First-principles data

A Ga atom (bonded to 4 O; 3.93 Å from the defect) at an O vacancy holding one H (charge -1; as H on metal; the missing O was bonded to 1 In, 1 Ga and 1 Zn; nearest metals Ga at 1.8 Å, Zn at 1.9 Å, In at 2.6 Å, Ga at 2.8 Å and Ga at 3.4 Å) in a-InGaZnO$_4$ (low density, 5.53 g/cc) was studied in HSE06 on r2SCAN geometries (remark: such values missed their lab check; a learned potential made the glass; metals trap two of the electrons, and in HSE06 such forms are almost never as stable as charge +1), where its C_Q (e²qQ/h) of ⁷¹Ga equals 18.4 MHz.